Simulation summary

When N on O's site in amorphous InGaZnO4 (mean over 3 sites with 2 In + 1 Ga + 1 Zn around the replaced O) is calculated with HSE06 (remark: a learned potential made the glass; not checked against measurements, and a related check on crystals missed; the RPA puts such levels lower in energy), the transition level below conduction band (+1/-1) is 0.89 eV.